First-principles data

Ca₂AuZn₅ (Cmcm, orthorhombic)
functional: r2SCAN
field gradient Vzz (Au): 29.3 ×10²¹ V/m²
field gradient's asymmetry (Au): 0.58
quadrupole coupling size (Au): 387 MHz
highest NQR line (Au): 204 MHz

Sr₂AuIn₇ (P4mm, tetragonal)
functional: r2SCAN
field gradient Vzz (Au): -12.6 ×10²¹ V/m²
field gradient's asymmetry (Au): 0.00
quadrupole coupling size (Au): 166 MHz
highest NQR line (Au): 83.1 MHz